1. BaPt4Cd (space group F-43m), cell parameters taken from BaPt4In: HSE06 minimum optical phonon frequency ω_min at the Γ point (imaginary modes negative) 63.08 cm^-1
2. In2BiSe (space group R-3m): HSE06 minimum optical phonon frequency ω_min at the Γ point (imaginary modes negative) 67.07 cm^-1
3. WNbZrSnS8 (space group P-1): SevenNet-l3i5 (machine-learned potential) minimum optical phonon frequency ω_min at the Γ point (imaginary modes negative) -92.46 cm^-1
4. Na2BaP2 (space group I4/mmm): PBEsol minimum optical phonon frequency ω_min at the Γ point (imaginary modes negative) 89.94 cm^-1
5. RuAu3 (space group Cmmm): BEEF-vdW minimum optical phonon frequency ω_min at the Γ point (imaginary modes negative) 39.57 cm^-1
6. YRh2GeAs (space group I4mm): HSE06 minimum optical phonon frequency ω_min at the Γ point (imaginary modes negative) 120.3 cm^-1
7. Si2GeSn (space group R-3m): LDA minimum optical phonon frequency ω_min at the Γ point (imaginary modes negative) 54.35 cm^-1
8. VGe2 (space group I4/mmm): PBEsol minimum optical phonon frequency ω_min at the Γ point (imaginary modes negative) 173.5 cm^-1
9. MnGa (space group Cmcm), +3.6% shear strain between [100] and [010]: PBEsol minimum optical phonon frequency ω_min at the Γ point (imaginary modes negative) 70.41 cm^-1
10. Mn2CoSn (space group F-43m), +2.4% uniaxial strain along [111], other dimensions held: PBEsol (remark: doubtful) minimum optical phonon frequency ω_min at the Γ point (imaginary modes negative) 177.2 cm^-1
11. W2Cu3Zn (space group P4/mmm): PET-OMat-S (machine-learned potential) minimum optical phonon frequency ω_min at the Γ point (imaginary modes negative) 74.35 cm^-1
12. ordered In0.75Ga0.25As0.25P0.75 (space group R3m): PBEsol minimum optical phonon frequency ω_min at the Γ point (imaginary modes negative) 38.28 cm^-1, isotropic average of the lattice thermal conductivity tensor at room temperature 17.84 W/(m K), phonon thermal conductivity κ_ph in the plane normal to c at room temperature 19.78 W/(m K), lattice thermal conductivity (κ_xx + κ_yy + κ_zz)/3 at room temperature with one isotope per element 17.95 W/(m K)